Simulation summary

Task: estimate the ωB97X-D3(BJ) result for the reactant complex (RC) of the oxidative addition RhCl(CO)2(g) + SiHCl3(g) → RhH(SiCl3)Cl(CO)2(g) (singlet).
Answer: r(Si–H) of the scissile bond 1.46 angstrom, Mayer bond order of the reaction's scissile Si–H bond 0.95, Rh–Si distance (bond formed in the reaction) 3.53 angstrom, Rh-Si MBO (bond formed on reaction) 0.00, Rh–H distance (bond formed in the reaction) 4.06 angstrom and Rh-H MBO (bond formed on reaction) 0.00

Task: estimate the ωB97X-D3(BJ) result for the gas-phase reaction MoH2Cp2 + SiCl4 → MoHCp2Cl + SiHCl3.
Answer: length of the newly formed Si–H bond in the second product 1.47 angstrom, Mayer bond index for the Si-H bond formed in the second product 0.94 and Hirshfeld partial charge q(Si) in the second product 0.35 e

Q: What does B3LYP-D4/C-PCM give for the transition state in the aqueous cleavage of the Si-H bond of Si(GeH3)3-H (a cluster model of SiGe) by acid hydrolysis with H3O⁺ (3 further explicit waters, etchant at 1 mol/L, direct path with no adduct; at this point: Si-O forms, Si-H breaks and 3 H transfers)?
A: The distance between the central Si and the leaving H is 1.731 angstrom, the imaginary frequency magnitude is 646 cm^-1, the interatomic distance r(Si-O) for the developing bond is 2.072 angstrom and the angle of the bond being formed to the leaving-group bond is 175 degrees.

Task: estimate the ωB97X-D3(BJ) result for the homogeneous gas-phase protolytic reaction between SiH2I2 and CH3CH2OH producing SiHI2OCH2CH3 and H2.
Answer: length of the reacting Si–H bond in the first reactant 1.48 angstrom, Si–H Mayer bond order in the first reactant (reacting bond) 0.94, q_Hirshfeld(Si) in the first reactant 0.24 e, internuclear distance of the reacting H–O bond in the second reactant 0.96 angstrom and Mayer bond order in reactant 2 of the H–O bond involved in the reaction 0.98

Q: What does ωB97X-D3(BJ) give for the gas-phase oxidative addition CuCp + SiH2Cl2 → CuH(SiHCl2)Cp (remark: a species has a lower, rearranged form; a species is a high-lying triplet, not what would really form)?
A: The Si–H distance in the product (broken bond) is 2.89 angstrom, the Mayer bond index for the cleaved Si-H bond in the product is 0.03, the interatomic distance R(Cu-Si) of the newly created bond in the product is 2.32 angstrom, the Mayer bond order between the newly bonded Cu and Si atoms in the product is 0.72, the interatomic distance R(Cu-H) of the newly created bond in the product is 1.54 angstrom and the Mayer bond order between the newly bonded Cu and H atoms in the product is 0.85.

Q: What does B3LYP-D4/C-PCM give for the first transition state in the aqueous oxidation of the Si-H bond of Si-H on the dimer of a nine-atom cage cut from Si(100) and capped with H (a cluster model of silicon) by H2O2 with F⁻ (3 further explicit waters, etchant at 1 mol/L, its parts already together, multistep oxidation; at this point: Si-O forms and 2 H transfers)?
A: The distance between the central Si and the leaving H is 1.487 angstrom, the imaginary frequency magnitude is 162 cm^-1, the interatomic distance r(Si-O) for the developing bond is 2.364 angstrom and the angle of the bond being formed to the leaving-group bond is 73 degrees.

Q: What does B3LYP-D4/C-PCM give for the first transition state in the aqueous cleavage of the Si-H bond of SiH2(GeH3)-H (a cluster model of SiGe) by water (helped by NH3) (3 further explicit waters, etchant at 1 mol/L, associative path; at this point: Si-O forms and H transfer)?
A: The distance between the central Si and the leaving H is 1.486 angstrom, the imaginary frequency magnitude is 138 cm^-1, the interatomic distance r(Si-O) for the developing bond is 2.297 angstrom and the angle of the bond being formed to the leaving-group bond is 81 degrees.

Task: estimate the ωB97X-D3(BJ) result for the gas-phase ligand exchange SiH2(OCH3)2 + BH3 → SiH3OCH3 + BH2OCH3.
Answer: r(Si–H) for the bond formed in the first product 1.48 angstrom, Mayer bond index for the Si-H bond formed in the first product 0.96, q_Hirshfeld(Si) in product 1 0.38 e, length of the newly formed B–O bond in the second product 1.34 angstrom, Mayer bond index for the B-O bond formed in the second product 1.38 and Hirshfeld partial charge q(B) in the second product 0.19 e

Task: estimate the B3LYP-D4/C-PCM result for the second intermediate in the aqueous oxidation of the Si-H bond of SiF3-H by ClO⁻ (3 further explicit waters, etchant at 1 mol/L, multistep oxidation; at this point: adduct).
Answer: distance between the central Si and the leaving H 1.486 angstrom

Task: estimate the ωB97X-D3(BJ) result for the SiH2N(CH3)2···HF product complex formed by gas-phase abstraction from SiH3N(CH3)2 by atomic fluorine (doublet).
Answer: r(Si–H) of the scissile bond 2.69 angstrom, Mayer bond order of the reaction's scissile Si–H bond 0.00, F–H distance (bond formed in the reaction) 0.96 angstrom and F-H MBO (bond formed on reaction) 0.89

Task: estimate the B3LYP-D4/C-PCM result for the second transition state in the aqueous cleavage of the Si-H bond of Si(OSiH3)2(SiH3)-H (a cluster model of silicon's native oxide) by HF with H3O⁺ (3 further explicit waters, etchant at 1 mol/L, its parts already together, associative path; at this point: Si-H breaks and H transfer).
Answer: distance between the central Si and the leaving H 1.689 angstrom and imaginary frequency magnitude 759 cm^-1

Q: What does B3LYP-D4/C-PCM give for the second intermediate in the aqueous cleavage of the Si-H bond of SiH(SiH3)(OH)-H (a cluster model of silicon) by OH⁻ (3 further explicit waters, etchant at 1 mol/L, associative path; at this point: with the bond broken and a new group on the center)?
A: The distance between the central Si and the leaving H is 3.457 angstrom.